CdIn2GeN4 (I-42m); AFQMC on cohesion (with the RPA's size correction); AFQMC atomization energy per atom 3.815 eV/atom; relative correlation contribution to the cohesive energy 57 %
ordered Mg0.5Hg0.5O (R-3m); AFQMC on cohesion (with the RPA's size correction); AFQMC atomization energy per atom 3.609 eV/atom; relative correlation contribution to the cohesive energy 50 %
MgGeP2 (I-42d); AFQMC on cohesion (with the RPA's size correction); AFQMC atomization energy per atom 3.561 eV/atom; relative correlation contribution to the cohesive energy 46 %
wolframite-type MgWO4 (P2/c); AFQMC on cohesion (with the RPA's size correction); AFQMC atomization energy per atom 6.153 eV/atom; relative correlation contribution to the cohesive energy 44 %
Ba3Sc2O5Te (P4/mmm); AFQMC on cohesion (with the RPA's size correction); AFQMC atomization energy per atom 5.87 eV/atom; relative correlation contribution to the cohesive energy 33 %
NaGeN (P6_3mc); AFQMC on cohesion (with the RPA's size correction); AFQMC atomization energy per atom 3.554 eV/atom; relative correlation contribution to the cohesive energy 55 %
Cs2SiI6 (Fm-3m); AFQMC on cohesion (with the RPA's size correction); AFQMC atomization energy per atom 2.652 eV/atom; relative correlation contribution to the cohesive energy 48 %
LiAgF2 (R-3m); AFQMC on cohesion (with the RPA's size correction); AFQMC atomization energy per atom 3.65 eV/atom; relative correlation contribution to the cohesive energy 37 %
RaCd2P2 (P-3m1); AFQMC on cohesion (with the RPA's size correction); AFQMC atomization energy per atom 2.815 eV/atom; relative correlation contribution to the cohesive energy 53 %
KAlO2 (Fd-3m); AFQMC on cohesion (with the RPA's size correction); AFQMC atomization energy per atom 5.26 eV/atom; relative correlation contribution to the cohesive energy 31 %
LiSi2N3 (Cmc2_1); AFQMC on cohesion (with the RPA's size correction); AFQMC atomization energy per atom 5.62 eV/atom; relative correlation contribution to the cohesive energy 36 %
CsLiZn3O4 (Cm); AFQMC on cohesion (with the RPA's size correction); AFQMC atomization energy per atom 3.64 eV/atom; relative correlation contribution to the cohesive energy 43 %
antifluorite K2O; AFQMC on cohesion (with the RPA's size correction); AFQMC atomization energy per atom 2.66 eV/atom; relative correlation contribution to the cohesive energy 56.7 % [measured: cohesive energy = 2.7338 eV per atom (0 K)]
RaSrNBr (R-3m); AFQMC on cohesion (with the RPA's size correction); AFQMC atomization energy per atom 3.724 eV/atom; relative correlation contribution to the cohesive energy 47 %
Mg2GaSbO6 (R3); AFQMC on cohesion (with the RPA's size correction); AFQMC atomization energy per atom 4.844 eV/atom; relative correlation contribution to the cohesive energy 40 %
Ag2ZrTeO6 (R-3); AFQMC on cohesion (with the RPA's size correction); AFQMC atomization energy per atom 4.703 eV/atom; relative correlation contribution to the cohesive energy 48 %
chalcopyrite AgGaTe2; AFQMC on cohesion (with the RPA's size correction); AFQMC atomization energy per atom 2.98 eV/atom; relative correlation contribution to the cohesive energy 50.5 % [measured: cohesive energy = 2.81 eV per atom (mass spectrometry)]
K2SiN2 (Ibam); AFQMC on cohesion (with the RPA's size correction); AFQMC atomization energy per atom 3.928 eV/atom; relative correlation contribution to the cohesive energy 47 %
Ba2PCl (R-3m); AFQMC on cohesion (with the RPA's size correction); AFQMC atomization energy per atom 4.09 eV/atom; relative correlation contribution to the cohesive energy 32 %
BaAl(BO3)F2 (P6_3/m); AFQMC on cohesion (with the RPA's size correction); AFQMC atomization energy per atom 6.16 eV/atom; relative correlation contribution to the cohesive energy 26 %
Li2MgCl4 (Imma); AFQMC on cohesion (with the RPA's size correction); AFQMC atomization energy per atom 3.66 eV/atom; relative correlation contribution to the cohesive energy 25.2 %
CsAlS2 (C2/c); AFQMC on cohesion (with the RPA's size correction); AFQMC atomization energy per atom 4.177 eV/atom; relative correlation contribution to the cohesive energy 31 %
α-GaN; AFQMC on cohesion (with the RPA's size correction); AFQMC atomization energy per atom 4.609 eV/atom; relative correlation contribution to the cohesive energy 46 % [measured: cohesive energy = 4.48 eV per atom (printed per chemical bond, four bonds per atom pair)]
chalcopyrite AgGaSe2; AFQMC on cohesion (with the RPA's size correction); AFQMC atomization energy per atom 3.313 eV/atom; relative correlation contribution to the cohesive energy 44 % [measured: cohesive energy = 3.651 eV per atom (mass spectrometry)]
CuCd2AlTe4 (I-42m); AFQMC on cohesion (with the RPA's size correction); AFQMC atomization energy per atom 2.87 eV/atom; relative correlation contribution to the cohesive energy 46 %
CaAgPO4 (Cmcm); AFQMC on cohesion (with the RPA's size correction); AFQMC atomization energy per atom 5.164 eV/atom; relative correlation contribution to the cohesive energy 36 %
rock-salt CaTe; AFQMC on cohesion (with the RPA's size correction); AFQMC atomization energy per atom 3.991 eV/atom; relative correlation contribution to the cohesive energy 29 % [measured: cohesive energy = 662 kJ/mol (heats of formation)]
ZnBe3O4 (I-42m); AFQMC on cohesion (with the RPA's size correction); AFQMC atomization energy per atom 5.496 eV/atom; relative correlation contribution to the cohesive energy 27 %
CuIn2PS2 (I-4m2); AFQMC on cohesion (with the RPA's size correction); AFQMC atomization energy per atom 3.598 eV/atom; relative correlation contribution to the cohesive energy 46 %
diamond-cubic Ge; AFQMC on cohesion (with the RPA's size correction); AFQMC atomization energy per atom 4.021 eV/atom; relative correlation contribution to the cohesive energy 46 % [measured: cohesive energy = 3.85 eV per atom (experimental)]
PbSnTe2 (P4/mmm); AFQMC on cohesion (with the RPA's size correction); AFQMC atomization energy per atom 3.22 eV/atom; relative correlation contribution to the cohesive energy 63 %
rock-salt MgSe (Fm-3m); AFQMC on cohesion (with the RPA's size correction); AFQMC atomization energy per atom 3.60 eV/atom; relative correlation contribution to the cohesive energy 34 % [measured: MgSe (phase not stated): cohesive energy = 662 kJ/mol (heats of formation)]